DFT results

formula; functional; remark; result
Au(111) on AlN(11−20) (wurtzite structure); r2SCAN+rVV10 with HSE06 band edges; -; electron barrier 3.22 eV
CdS(000-1) contacted by YGa2; r2SCAN meta-GGA; -; interface energy -1.89 J/m²
AuGa on Si(111); r2SCAN meta-GGA; -; interface energy 0.47 J/m²
Pnnm FeP2(001) covered by Fm-3m ThGe(100); r2SCAN+rVV10; this method failed a lab check: work of separation; work of separation 2.54 J/m²